DFT results

## LaMnRuSi2 (I-4m2, tetragonal)
DFT-r2SCAN results
magnetisation μ_0M: 0.36 T
electron spin polarisation at ε_F: 33 %

## Br8K3Mn2 (R-3m, rhombohedral)
r²SCAN+U+rVV10 results
magnetisation μ_0M: 0.24 T
electron spin polarisation at ε_F: 100 %

## copper(II) hydrogen sulfate (P2_1/c, monoclinic)
r²SCAN+U results
magnetisation μ_0M: 0.078 T

## Ba5Cu2Ga (I4/mcm, tetragonal)
DFT-r2SCAN results
magnetisation μ_0M: 0.004 T
electron spin polarisation at ε_F: 8 %

## Ru5ScTa4 (P4/mmm, tetragonal)
DFT-r2SCAN results
magnetisation μ_0M: 0.10 T
electron spin polarisation at ε_F: 59 %

## CoCrS3 (P21/m)
DFT-r2SCAN results
magnetisation μ_0M: 0.43 T

## ordered Ba0.5Ca1.5Zn (C2/m, monoclinic)
DFT-r2SCAN results
magnetisation μ_0M: 0.013 T
electron spin polarisation at ε_F: 2 %

## O4Pd2Rb3 (Cmcm, orthorhombic)
DFT-r2SCAN results
magnetisation μ_0M: 0.067 T
electron spin polarisation at ε_F: -100 %